Computed values

* cubic ordered Ag2Zn0.5Cd0.5O4 (F-43m): rSCAN (remark: doubtful: the cells may be in different spin or electronic states, so their differences needn't come from the stated change) density of electronic states g(E) within roughly 0.4 eV on either side of the Fermi level 0.930 states/eV per atom
* orthorhombic Co2Cr2Nb3V (Cmcm): PBEsol density of electronic states g(E) within roughly 0.4 eV on either side of the Fermi level 0.959 states/eV per atom, VRH shear modulus G 59.23 GPa, Young's modulus (Voigt–Reuss–Hill average) 163.4 GPa, highest zone-center phonon frequency of the computed cell 312.7 cm-1, ΔE vs. I4mm order -14.74 meV per atom, Poisson's ratio νH in the Hill approximation 0.379
* cubic Au2In3Zn (Pn-3m): HSE06 density of electronic states g(E) within roughly 0.4 eV on either side of the Fermi level 0.310 states/eV per atom
* tetragonal Ag6AlCo (P4/mmm), +0.75% biaxial strain in the (001) plane: PBEsol density of electronic states g(E) within roughly 0.4 eV on either side of the Fermi level 0.600 states/eV per atom, highest spin magnetic moment among all atomic sites 1.666 Bohr magnetons, strain energy per atom 0.598 meV per atom, average in-plane stress (σxx + σyy)/2 (tensile > 0) 0.810 GPa
* tetragonal HfMgPtZn (P4/nmm): PBEsol density of electronic states g(E) within roughly 0.4 eV on either side of the Fermi level 0.407 states/eV per atom
* orthorhombic Co5Ga6 (Immm): r2SCAN (remark: doubtful: the average over energy may be far from the value at the Fermi level itself, and can even change the other way) density of electronic states g(E) within roughly 0.4 eV on either side of the Fermi level 0.472 states/eV per atom
* monoclinic O8SnV3 (P2), +1.5% biaxial strain in the (100) plane: MGGAC density of electronic states g(E) within roughly 0.4 eV on either side of the Fermi level 0.183 states/eV per atom, degree of spin polarisation around EF 99.99 %, highest spin magnetic moment among all atomic sites 1.168 Bohr magnetons
* orthorhombic AsLa2Ni (Pnma): r2SCAN density of electronic states g(E) within roughly 0.4 eV on either side of the Fermi level 0.705 states/eV per atom, VRH shear modulus G 30.05 GPa, Young's modulus (Voigt–Reuss–Hill average) 77.83 GPa, Poisson's ratio νH in the Hill approximation 0.295, longitudinal wave speed cL in a polycrystal 3.876 km s⁻¹, S-wave velocity of the polycrystalline material 2.089 km s⁻¹
* monoclinic Ba3HfP6Zr2 (C2/m): LDA density of electronic states g(E) within roughly 0.4 eV on either side of the Fermi level 0.234 states/eV per atom
* cubic Al12NbTi3 (Im-3m): PBEsol density of electronic states g(E) within roughly 0.4 eV on either side of the Fermi level 0.585 states/eV per atom
* Y2FeCoGe4 (C2), +2.25% biaxial strain in the (001) plane, other dimensions held: HSE06 density of electronic states g(E) within roughly 0.4 eV on either side of the Fermi level 0.467 states/eV per atom
* monoclinic CaO8V3 (C2/m): r2SCAN density of electronic states g(E) within roughly 0.4 eV on either side of the Fermi level 0.140 states/eV per atom, degree of spin polarisation around EF 98.07 %, highest spin magnetic moment among all atomic sites 0.901 Bohr magnetons
* CrPt6Cu (P4/mmm), P4/mmm order with 33% unlike pairs: PBEsol density of electronic states g(E) within roughly 0.4 eV on either side of the Fermi level 1.041 states/eV per atom, degree of spin polarisation around EF 27.76 %, highest spin magnetic moment among all atomic sites 2.168 Bohr magnetons, E_MCA (positive: easy axis, negative: easy plane) -0.467 meV per atom, magnetocrystalline anisotropy energy density (positive for an easy axis) -5.262 MJ/m³, mL (most magnetic element) 0.160 Bohr magnetons
* tetragonal GeIr2SiZr (I4mm): LDA density of electronic states g(E) within roughly 0.4 eV on either side of the Fermi level 0.374 states/eV per atom
* cubic CrRh2S4 (Fd-3m): r2SCAN (remark: doubtful: the average over energy may be far from the value at the Fermi level itself, and can even change the other way) density of electronic states g(E) within roughly 0.4 eV on either side of the Fermi level 0.580 states/eV per atom
* orthorhombic NiSiV (Pnma), +0.75% shear strain between [001] and [100]: PBEsol density of electronic states g(E) within roughly 0.4 eV on either side of the Fermi level 0.798 states/eV per atom, strain energy per atom 0.213 meV per atom, shear stress τ 0.768 GPa
* orthorhombic Cr3Pt13 (Amm2): PBEsol (remark: not the ground state) density of electronic states g(E) within roughly 0.4 eV on either side of the Fermi level 1.138 states/eV per atom, degree of spin polarisation around EF 40.61 %
* monoclinic HfNbTe8Zr2 (P2/m): TM density of electronic states g(E) within roughly 0.4 eV on either side of the Fermi level 0.461 states/eV per atom
* monoclinic ordered Ge2.5Si2.5C (Cm), +2.4% uniaxial strain along [010], other dimensions held: GFN1-xTB (tight binding) density of electronic states g(E) within roughly 0.4 eV on either side of the Fermi level 0.150 states/eV per atom
* orthorhombic InPd2Pt3 (Fddd), -3% biaxial strain in the (001) plane: PBEsol density of electronic states g(E) within roughly 0.4 eV on either side of the Fermi level 0.827 states/eV per atom, average in-plane stress (σxx + σyy)/2 (tensile > 0) -8.034 GPa
* hexagonal ordered Sr0.5Ca0.5Pt3Al2 (P6/mmm): HISS (remark: doubtful) density of electronic states g(E) within roughly 0.4 eV on either side of the Fermi level 0.196 states/eV per atom
* cubic Ag7O12Pr (Im-3), +2.25% uniaxial strain along [110]: r2SCAN density of electronic states g(E) within roughly 0.4 eV on either side of the Fermi level 0.314 states/eV per atom, strain energy per atom 2.371 meV per atom, longitudinal stress in uniaxial tension (+) or compression (−) 2.834 GPa
* monoclinic AuCuMg3Y2 (C2), C2 order: optB88-vdW density of electronic states g(E) within roughly 0.4 eV on either side of the Fermi level 0.619 states/eV per atom
* monoclinic Al7Co2Nb2Ta (Cm): PBEsol density of electronic states g(E) within roughly 0.4 eV on either side of the Fermi level 0.663 states/eV per atom
* orthorhombic CuIr6Ti5 (Immm): PBEsol density of electronic states g(E) within roughly 0.4 eV on either side of the Fermi level 0.720 states/eV per atom
* TaNbAl6 (Amm2): HSE06 density of electronic states g(E) within roughly 0.4 eV on either side of the Fermi level 0.115 states/eV per atom
* tetragonal Al12CoPt3 (P4/mmm): MS1 density of electronic states g(E) within roughly 0.4 eV on either side of the Fermi level 0.394 states/eV per atom
* rhombohedral Cr3S8Ta (R-3m), spins parallel: mBEEF density of electronic states g(E) within roughly 0.4 eV on either side of the Fermi level 0.487 states/eV per atom, degree of spin polarisation around EF 67.50 %, highest spin magnetic moment among all atomic sites 2.897 Bohr magnetons
* orthorhombic Cu2SnTe3 (Cmc2_1), +1% biaxial strain in the (001) plane: r2SCAN density of electronic states g(E) within roughly 0.4 eV on either side of the Fermi level 0.258 states/eV per atom, strain energy per atom 1.705 meV per atom, average in-plane stress (σxx + σyy)/2 (tensile > 0) 1.032 GPa
* Si7C5Ge2 (R3m), at 4 GPa: BEEF-vdW density of electronic states g(E) within roughly 0.4 eV on either side of the Fermi level 0.178 states/eV per atom
* Zr2Si (Pnma), +1.2% biaxial strain in the (001) plane: mBEEF density of electronic states g(E) within roughly 0.4 eV on either side of the Fermi level 0.888 states/eV per atom
* monoclinic Se8Sn3W (P2/m): LDA density of electronic states g(E) within roughly 0.4 eV on either side of the Fermi level 0.325 states/eV per atom